Calculated properties

formula & symmetry & theory & result \\
\hline
SrRhSi & P4/nmm & r2SCAN+SOC & D(E) averaged from about 0.2 eV below to about 0.2 eV above EF 0.472 states/eV per atom \\
ZrSiC₂ & P6₃mc & PBEsol & average volume per atom 13.2 Å³/atom \\
HfTaTi2N4 & I4/mmm & PET-OMAD-S (machine-learned potential) & formation enthalpy -1.74 eV atom⁻¹ \\
BeZnS₂ & I4̄2d & PBEsol & conduction-band effective mass 0.39 m0 \\